compound & space group & system & method & remark & result \\
\hline
AlGa$_2$NiRu$_2$TiHf$_2$ & Pm & - & r²SCAN & - & R(589 nm) 52.59 %; refractive index n (λ = 589 nm) 3.633; imaginary part of the refractive index at 589 nm 3.031; refractive index n (λ = 193 nm) 1.347; imaginary part of the refractive index at 193 nm 2.336 \\
TiWSiGe$_3$ & C2 & - & mBEEF & - & R(589 nm) 55.12 %; refractive index n (λ = 589 nm) 4.331; imaginary part of the refractive index at 589 nm 3.192; refractive index n (λ = 193 nm) 1.747; imaginary part of the refractive index at 193 nm 3.521 \\
Ta3NbSeS11 & Pm & - & rev-vdW-DF2 & - & R(589 nm) 43.86 %; refractive index n (λ = 589 nm) 4.385; imaginary part of the refractive index at 589 nm 1.498; refractive index n (λ = 193 nm) 1.714; imaginary part of the refractive index at 193 nm 2.257 \\
Pt$_2$Nb$_3$Ti$_2$Ta & C2 & - & PBEsol & - & R(589 nm) 69.09 %; refractive index n (λ = 589 nm) 3.582; imaginary part of the refractive index at 589 nm 5.035; refractive index n (λ = 193 nm) 1.396; imaginary part of the refractive index at 193 nm 2.703 \\
GeS$_2$ & P4$_2$/nmc & Mn substituting for Ge, 1/8 substitution & rev-vdW-DF2 & doubtful & R(589 nm) 27.05 %; refractive index n (λ = 589 nm) 3.012; imaginary part of the refractive index at 589 nm 0.648; refractive index n (λ = 193 nm) 1.905; imaginary part of the refractive index at 193 nm 1.729 \\
GaAl$_3$Se$_2$S$_2$Te$_2$ & P1 & - & r²SCAN & - & R(589 nm) 20.55 %; refractive index n (λ = 589 nm) 2.659; imaginary part of the refractive index at 589 nm 0.000; refractive index n (λ = 193 nm) 2.144; imaginary part of the refractive index at 193 nm 1.976 \\
Ni3Ag5Au4In4 & P-43m & - & TPSS & - & R(589 nm) 58.32 %; refractive index n (λ = 589 nm) 2.365; imaginary part of the refractive index at 589 nm 3.372 \\
V$_2$W$_2$S$_5$Te$_3$ & Pm & - & r2SCAN-L & - & R(589 nm) 40.32 %; refractive index n (λ = 589 nm) 3.769; imaginary part of the refractive index at 589 nm 1.586; refractive index n (λ = 193 nm) 1.536; imaginary part of the refractive index at 193 nm 1.756 \\
Pb3PdO4 & I4/mmm & - & r²SCAN & - & R(589 nm) 40.70 %; refractive index n (λ = 589 nm) 3.939; imaginary part of the refractive index at 589 nm 1.476; refractive index n (λ = 193 nm) 1.630; imaginary part of the refractive index at 193 nm 1.805 \\
Ti4NbVSi4 & P4/m & - & revTPSS & - & R(589 nm) 51.07 %; refractive index n (λ = 589 nm) 3.366; imaginary part of the refractive index at 589 nm 2.907; refractive index n (λ = 193 nm) 1.954; imaginary part of the refractive index at 193 nm 2.415 \\
Zn$_4$AuAgY$_6$ & I4/mmm & - & PBEsol & - & R(589 nm) 56.56 %; refractive index n (λ = 589 nm) 2.369; imaginary part of the refractive index at 589 nm 3.235; refractive index n (λ = 193 nm) 1.498; imaginary part of the refractive index at 193 nm 2.088 \\
TlMoO$_4$ & Cmmm & - & PBEsol & - & R(589 nm) 21.22 %; refractive index n (λ = 589 nm) 2.658; imaginary part of the refractive index at 589 nm 0.339; refractive index n (λ = 193 nm) 1.832; imaginary part of the refractive index at 193 nm 0.885 \\